amorphous indium gallium zinc oxide with an atomic ratio of In:Ga:Zn = 1:3:6, O atom (bonded to 1 Ga and 2 Zn; to 1 Ga and 3 Zn without the defect; 2.75 Å from the defect) at an O vacancy with one H 3.7 Å away (charge -1; as H on metal; the missing O was bonded to 1 Ga and 3 Zn; the metals nearest to the vacant site are Ga at 1.3 Å, Ga at 1.7 Å, Zn at 2.3 Å, Zn at 3.3 Å and Zn at 3.4 Å) | HSE06 on r²SCAN geometries (remark: such values missed their lab check; a learned potential made the glass; metals trap two of the electrons, and in HSE06 such forms are almost never as stable as charge +1) | quadrupole coupling C_Q of ¹⁷O: 6.04 MHz
bilayer-stepped 4H-SiC(0001), otherwise H-saturated, reaction GeH4(g) → GeH3* + H* (dissociative adsorption) at two neighbouring atoms of a step's edge (bare C and bare C), 2.62 nm² supercell | rev-vdW-DF2//r²SCAN+rVV10 (remark: r2SCAN+rVV10 missed its lab check on barriers; a spin crossing wasn't calculated; its electronic state is in doubt; the saddle covers only part of the step) | activation barrier (from the adsorbed state): 0.06 eV | transition-state energy (relative to the separated reactants): -0.16 eV | reverse barrier: 3.52 eV | overall barrier (largest rise from any state to a later one): 0.06 eV
clean α-Al2O3(0001) surface, etch step CF3I(g) → CF3 (on 1 O) + I (on 1 Al), with the surface's O-Al and O-Al formed (CF3I breaking its C-I bond), cell area 1.37 nm² | rev-vdW-DF2//r²SCAN+rVV10 (remark: not checked against measurements; the saddle may be that of another motion) | activation barrier (from the adsorbed state): 2.01 eV | transition-state energy (relative to the separated reactants): 1.44 eV | reverse barrier: 2.76 eV
bare TiN(100), ordered monolayer of the carboxylic acid C7HF5O2 (R-COOH → RCOO* + ½ H2, R = pentafluorophenyl), 3.74 molecules per nm², 2 per cell | optB88-vdW on rev-vdW-DF2 geometries (remark: not checked against measurements; noisy by about 0.05 eV) | work function of the uncoated surface: 3.20 eV
La-doped cubic SrTiO3 (Pm-3m) with 6.25% of the Sr sites substituted (1.0×10²¹ cm⁻³), neutral dopants in a periodic supercell, undoped r2SCAN lattice parameters, without SOC | TASK on r²SCAN geometries (remark: not checked against measurements; forms that distort the whole host were lower) | mean energy of the La f level in the conduction band (above the valence band edge): 5.45 eV | bottom of the La f level in the conduction band (above the valence band edge): 5.23 eV | top of the La f level in the conduction band (above the valence band edge): 5.56 eV | filling of the La f level in the conduction band: 0.0 % | share on La of the La f level in the conduction band: 82 %
wurtzite cadmium selenide (No. 186), Er incorporated on the Cd sublattice (Er(Cd)), atoms exchanged with reservoirs of the pure elements | hybrid DFT (HSE06) (remark: the guest's 4f shell is frozen; not checked against measurements) | formation energy with Fermi level in mid gap: -2.88 eV | most stable charge with Fermi level in mid gap: 1 e | formation energy with Fermi level at valence band top (charge +1): -3.68 eV
a Si dangling bond (backed by three O) near the interface of SiO2 on Si(001) (model 3), 3.6 Å into the amorphous SiO2 from interface 2, total charge 0, reaction: Si• + H2O → Si-OH + H | LC-ωPBE + transition-state theory with a kT/h prefactor (remark: one path at one site in one model; the bonds that change differ from those named; the products have a lower arrangement; not checked against measurements) | log10 of the zero-point-corrected reverse rate per second (at 125 °C): -1.1 | log10 of the zero-point-corrected reverse rate per second (at 400 °C): 4.8
the gas-phase abstraction Sc(Me-amd)3 + OH → Sc(CH3NC(CH3)NCH2)(Me-amd)2 + H2O, Me-amd: N,N'-dimethylacetamidinate | ωB97X-D3(BJ) | Hirshfeld charge on the Sc in the first product: 0.52 e | O-H distance (new bond in the second product): 0.96 Å | O-H Mayer bond order (new bond in the second product): 1.00 | Hirshfeld charge on the O in the second product: -0.33 e
cubic diamond (carbon), Mg-vacancy complex (Mg(C)–V(C)), μ_tot(q = +1) = 1 μB, μ_tot(q = 0) = 0 μB | DD-r²SCAN (remark: the spin is unsure; may be a broken-symmetry spin state; such values missed their lab check) | relaxation energy (charge +1, from the geometry of charge 0): 0.13 eV | Huang Rhys factor (charge +1, from the geometry of charge 0): 1.4 | effective phonon energy (charge +1, along the +1/0 configuration coordinate): 92 meV | relaxation energy (charge 0, from the geometry of charge +1): 0.13 eV | Huang Rhys factor (charge 0, from the geometry of charge +1): 1.4 | effective phonon energy (charge 0, along the +1/0 configuration coordinate): 95 meV
low-density amorphous InGaZnO4 (4.75 g/cm³), O atom (neighbours Ga at 1.80 Å (which has 4 O), Ga at 1.86 Å (4 O), Ga at 2.27 Å (4 O); 2.59 Å from the defect) at an O vacancy (charge 0; the missing O was bonded to 2 In and 1 Ga; nearest metals Ga at 1.4 Å, In at 2.0 Å, In at 2.0 Å, Ga at 3.1 Å and Zn at 3.1 Å) | LAK with a full core hole on r²SCAN geometries (remark: such values missed their lab check; a learned potential made the glass) | shift of the onset of the O K-edge absorption (relative to the same atom without the defect): -1.41 eV | shift of the centroid of the O K-edge absorption (relative to the same atom without the defect): -0.37 eV
the gas-phase protolysis HfF4 + CH3C(O)OH → Hf(CH3C(O)O)F3 + HF | PBE0-D3(BJ)//ωB97X-D3(BJ) (remark: the same calculation in ωB97M-V missed its lab check on activation energies; the saddle lies below the separated products) | activation enthalpy at 298 K (from separated reactants, singlet path): -25.9 kJ/mol
nickel monoaluminide (NiAl) (No. 221), bound He–vacancy pair, with the vacancy on the Al site, | r²SCAN+rVV10 on rescaled r²SCAN geometries (remark: not checked against measurements; the lone vacancy reconstructs, with one Ni atom moved from its own site to a site of Al) | log10 of the vacancies per host atom needed to trap half of the He (100 °C): -40.9 | log10 of the vacancies per host atom needed to trap half of the He (400 °C): -22.3 | log10 of the vacancies per host atom needed to trap half of the He (800 °C): -13.7
interstitial C near the nitrided SiO2/4H-SiC(11-20) interface, a-SiO2, 0.1 Å from interface 2, neighbours 1 H + 1 N + 1 Si at q = +2, 1 O + 2 Si at q = -2 | hybrid DFT (HSE06) (remark: one site in one model; shallow levels aren't counted; the defect moves or rebonds away from this site) | stable charge with the Fermi level at the VBM of 4H-SiC: 2 e | stable charge with the Fermi level at the CBM of 4H-SiC: 0.00 e
aqueous cleavage of the Si-C bond of SiF3-CH2SiH3 (a cluster model of SiC or SiCO) by F⁻ with NH4⁺, explicit solvation by 3 extra waters, 1 molar etchant in preassociated form, associative channel | r²SCAN-D4/SMD//B3LYP-D4 (remark: this method missed its lab check; the change with temperature is unreliable) | log10 of the Eyring rate per bond in s⁻¹ (80 °C, 1 mol/L of preassociated etchant): -3.5
CH3N/Pt(111) adsorption system | r²SCAN+rVV10//rev-vdW-DF2 (remark: the same calculation in rev-vdW-DF2 missed its lab check) | formation energy (against CH4(g), NH3(g) and H2(g)): 0.73 eV
clean Si(100)-p(2×2) (buckled dimers) + 13.5 F/nm², one impact of a neutral 15 eV Ar atom, normal incidence, b(F) = 0.72 Å and b(Si) = 1.81 Å, with F 1.0 Å above and Si 0.2 Å below the top, Ts = 0 K | PBEsol molecular dynamics (remark: not checked against measurements; one trajectory, not a mean) | greatest depth of the Ar (below the host's highest atom, negative above it): -1.18 Å | greatest recoil energy of any of the slab's atoms: 4.66 eV
bilayer of GaSe-type GaInS2 (S-In-Ga-S from the bottom) on HfSe2 in AbC CaaC stacking, stacking listed bottom to top, anions in uppercase, layers strained to a common in-plane lattice constant | r²SCAN+rVV10 (remark: not checked against measurements) | energy relative to AbC AbbA stacking: 73.74 meV per unit cell | interlayer spacing between the facing atomic planes: 3.721 Å | electrostatic potential step (vacuum above minus below): 424.7 mV
BCl3 adsorbed on α-cristobalite SiO2(101) with 4.9 Cl per nm², coverage 0.61 per nm², intact | r²SCAN+rVV10 (remark: not checked against measurements) | adsorption energy (negative if bound): -0.30 eV
carbon-containing Σ = 3 (111)[1-10] symmetrical tilt (coherent twin) boundary in face-centred cubic Rh, interstitial solute, 3.2×10¹⁴ atoms/cm² | DFT (r2SCAN) (remark: the solute's site lies off the boundary plane) | shortest C-Rh distance: 1.99 Å | Bader charge of the C solute: -0.59 e | expansion normal to the boundary, relative to the clean one: 0.16 Å
α-PdCl2(110), top Pd atom (originally bonded to 4 Cl) carrying 2 PMe3, 1.55 nm² cell | r²SCAN+rVV10 (remark: a state may be metastable) | Bader charge of the Pd atom: 0.30 e | total Bader charge of the ligands: 1.04 e | outward displacement of the Pd atom: 1.60 Å | length of the Pd atom's shortest bond to the surface: 2.43 Å | number of the Pd atom's remaining bonds to the surface: 2
clean Si0.25Ge0.75(001)-2×1, band of the bend of SiH bonded to two Ge and Si (2 modes per cell) at the reacting site after the step SiH3CH3(g) → SiH2CH3* + H* (at the two atoms of one dimer (bare Si and bare Si)), 2.5 nm² cell | rev-vdW-DF2 (remark: the product may have lower forms) | harmonic wavenumber (intensity-weighted mean): 579 cm-1
gas-phase ion-pair formation e⁻ + LaCp2Br → LaCpBr⁺ + Cp⁻ + e⁻ | r²SCAN-D4//ωB97X-D3(BJ) (remark: not checked against measurements) | thermochemical threshold energy at 0 K: 7.70 eV
gallium oxide (Ga2O3) (No. 12), cleavage fracture along a (100) sheet of H_i defects, β-Ga2O3-type structure, b < c < a, β = 104°, 5.64 H/nm² (1 per primitive surface cell), charge-neutral cell, cleaved between atomic planes 1.83 Å apart, O-terminated on both faces | DFT (r2SCAN) (remark: not checked against measurements) | change in the relaxed work of separation per H atom (its segregation energy from the crystal to the new surface, negative if it embrittles): -0.66 eV | relative change in the relaxed work of separation (from the pure crystal's): -43.7 % | relaxed work of separation (both faces together): 0.772 J/m²
the reaction Ru(C6H6)(chd)* → Ru(cyclo[CCHCHCHCHCH])(chd)* + H* on Al-terminated RuAl(100) precovered with 16.1 H per nm², 1.61 nm² cell, chd: 1,3-cyclohexadiene | harmonic transition-state theory on r²SCAN+rVV10//rev-vdW-DF2 (remark: the same calculation in rev-vdW-DF2 missed its lab check on clean surfaces' barriers; the barrier may be too high, as the path starts above the reactants' lowest state; may be too fast, as any rise to the separated fragments isn't counted) | log10 of the forward rate constant in s⁻¹ (200 °C): -6.2 | log10 of the forward rate constant in s⁻¹ (300 °C): -2.8 | log10 of the forward rate constant in s⁻¹ (400 °C): -0.4